clean surface of amorphous Al₂O₃, reaction Al* + CF3COOH(g) → Al(CF3COO)* + H* (on O) at a top Al atom (originally bonded to 3 O), periodic surface cell, 1.11 nm² in area
functional: rev-vdW-DF2//r²SCAN+rVV10
remark: not checked against measurements; one patch of a glass that a learned potential made
reaction energy of ligand uptake: -2.56 eV

AlF₃ (amorphous), reaction Al* + F* + Hacac(g) → Al(acac)* + HF(g) at a top Al atom (originally bonded to 5 F), periodic surface cell, 1.39 nm² in area
functional: HSE06-D3(BJ)//r²SCAN+rVV10
remark: not checked against measurements; one site of one small amorphous model
reaction energy of ligand uptake: -0.45 eV